Crystal; Symmetry; Functional; Result
Ba2GeSe2S2; #11; r²SCAN+rVV10; "root-mean-square displacement of barium atoms along a at 298 K 0.122 angstrom; rms displacement of Ba along the b axis at 298 K 0.121 angstrom; r.m.s. amplitude of thermal vibration of Ba along the c-axis at T = 298 K 0.105 angstrom; root-mean-square displacement of germanium atoms along a at 298 K 0.103 angstrom; rms displacement of Ge along the b axis at 298 K 0.100 angstrom; r.m.s. amplitude of thermal vibration of Ge along the c-axis at T = 298 K 0.104 angstrom"
rubidium palladium fluoride RbPd2F5; #74; DFT (r2SCAN); "root-mean-square displacement of fluorine atoms along a at 298 K 0.155 angstrom; rms displacement of F along the b axis at 298 K 0.144 angstrom; r.m.s. amplitude of thermal vibration of F along the c-axis at T = 298 K 0.157 angstrom"
Al2SiO5; Pnnm; DFT (r2SCAN); "root-mean-square displacement of oxygen atoms along a at 298 K 0.069 angstrom; rms displacement of O along the b axis at 298 K 0.066 angstrom; r.m.s. amplitude of thermal vibration of O along the c-axis at T = 298 K 0.074 angstrom"
NaEr(PO4)F; #12; DFT (r2SCAN); "root-mean-square displacement of sodium atoms along a at 298 K 0.174 angstrom; rms displacement of Na along the b axis at 298 K 0.106 angstrom; r.m.s. amplitude of thermal vibration of Na along the c-axis at T = 298 K 0.130 angstrom; root-mean-square displacement of erbium atoms along a at 298 K 0.063 angstrom; rms displacement of Er along the b axis at 298 K 0.061 angstrom; r.m.s. amplitude of thermal vibration of Er along the c-axis at T = 298 K 0.064 angstrom"
apatite calcium fluoride phosphate; -; DFT (r2SCAN); "r.m.s. amplitude of thermal vibration of F along the c-axis at T = 298 K 0.189 angstrom; √⟨u_⊥c²⟩ of F at 298 K 0.095 angstrom"
wollastonite-2M (calcium metasilicate); -; DFT (r2SCAN); "root-mean-square displacement of oxygen atoms along a at 298 K 0.096 angstrom; rms displacement of O along the b axis at 298 K 0.089 angstrom; r.m.s. amplitude of thermal vibration of O along the c-axis at T = 298 K 0.091 angstrom"
churchite-type YPO4·2H2O; -; r²SCAN+rVV10; "root-mean-square displacement of phosphorus atoms along a at 298 K 0.064 angstrom; rms displacement of P along the b axis at 298 K 0.078 angstrom; r.m.s. amplitude of thermal vibration of P along the c-axis at T = 298 K 0.074 angstrom; root-mean-square displacement of oxygen atoms along a at 298 K 0.105 angstrom; rms displacement of O along the b axis at 298 K 0.104 angstrom; r.m.s. amplitude of thermal vibration of O along the c-axis at T = 298 K 0.103 angstrom"
titanium(III) sulfate (Ti2(SO4)3); #2; r²SCAN+U; "root-mean-square displacement of oxygen atoms along a at 298 K 0.121 angstrom; rms displacement of O along the b axis at 298 K 0.123 angstrom; r.m.s. amplitude of thermal vibration of O along the c-axis at T = 298 K 0.127 angstrom"
CaMn2Bi2 intermetallic; #11; DFT (r2SCAN); "root-mean-square displacement of calcium atoms along a at 298 K 0.119 angstrom; rms displacement of Ca along the b axis at 298 K 0.134 angstrom; r.m.s. amplitude of thermal vibration of Ca along the c-axis at T = 298 K 0.129 angstrom; root-mean-square displacement of manganese atoms along a at 298 K 0.128 angstrom; rms displacement of Mn along the b axis at 298 K 0.136 angstrom; r.m.s. amplitude of thermal vibration of Mn along the c-axis at T = 298 K 0.130 angstrom"
BeP2O6; P21/c; DFT (r2SCAN); "root-mean-square displacement of beryllium atoms along a at 298 K 0.088 angstrom; rms displacement of Be along the b axis at 298 K 0.089 angstrom; r.m.s. amplitude of thermal vibration of Be along the c-axis at T = 298 K 0.087 angstrom; root-mean-square displacement of phosphorus atoms along a at 298 K 0.086 angstrom; rms displacement of P along the b axis at 298 K 0.075 angstrom; r.m.s. amplitude of thermal vibration of P along the c-axis at T = 298 K 0.073 angstrom"
magnesium manganese titanium oxide MgMnTi2O6; #146; r²SCAN+U; "r.m.s. amplitude of thermal vibration of O along the c-axis at T = 298 K 0.076 angstrom; √⟨u_⊥c²⟩ of O at 298 K 0.071 angstrom"
Cd2ZnTe2Se; #36; r²SCAN+rVV10; "root-mean-square displacement of tellurium atoms along a at 298 K 0.119 angstrom; rms displacement of Te along the b axis at 298 K 0.125 angstrom; r.m.s. amplitude of thermal vibration of Te along the c-axis at T = 298 K 0.128 angstrom; root-mean-square displacement of selenium atoms along a at 298 K 0.124 angstrom; rms displacement of Se along the b axis at 298 K 0.115 angstrom; r.m.s. amplitude of thermal vibration of Se along the c-axis at T = 298 K 0.113 angstrom"